Task: estimate the DFT-PBE result for a (10-10) slab of hexagonal nickel sulphide (thickness t = 6.0 Å).
Answer: work function 5.4 eV

Experiment gives V (Im-3m) a work function of 4.3 eV (bulk).
Q: What does DFT-PBE give for a (110) slab of bcc vanadium metal (thickness t = 6.4 Å)?
A: The work function is 4.8 eV.

Q: What does DFT-PBEsol give for a (110) film of Ni2AuSn (about 9 Å thick, with Sb for the outermost Sn)?
A: The work function is 4.8 eV.

Task: estimate the PBE+D3(BJ) result for a two-dimensional structure of TaSnSe4 in P2/m (3L).
Answer: work function 5.3 eV

Q: What does DFT-PBEsol give for a (001) slab of trirutile cobalt(II) tantalate (thickness t = 9.0 Å)?
A: The work function is 5.4 eV.

Q: What does DFT-PBEsol give for the (100) surface of LaNiBN in P4/nmm (5.6 Å film)?
A: The work function is 2.7 eV.

Q: What does DFT (LDA) give for a (010) slab of MnP-type zirconium monotelluride in Pnma (thickness t = 5.6 Å)?
A: The work function is 4.1 eV.

Task: estimate the DFT (r2SCAN) result for the (100) surface of Pt2Mo-type VNi2 in Immm (7.5 Å film).
Answer: work function 4.4 eV

Task: estimate the DFT-PBE result for a (111) slab of L12 ScIn3 (thickness t = 5.1 Å).
Answer: work function 3.8 eV

Task: estimate the DFT-PBEsol result for a (110) slab of RuNiGe2 in P4/mmm (thickness t = 8.6 Å).
Answer: work function 4.7 eV

Task: estimate the DFT-PBEsol result for a (11-20) slab of TiAlO3 in R3c (thickness t = 5.0 Å).
Answer: work function 3.7 eV

Task: estimate the DFT-PBEsol result for a (100) slab of MnGaGe in P4/nmm (thickness t = 7.9 Å).
Answer: work function 4.5 eV